In the lab, unstrained NY (Fm-3m) shows a band gap of 1.5 eV. At the PBEsol+SOC level, cubic NY in Fm-3m (in the unit cell of LuN) shows a computed electronic band gap of 0.00 eV.